Computed values

B at the Σ5 (210)[001] symmetric tilt grain boundary in fcc Au, one solute atom per 0.76 nm² | RPBE (remark: the same calculation in r2SCAN missed its lab check) | segregation energy from interstitial solution in bulk gold to the energetically most favourable site (negative if bound) -0.54 eV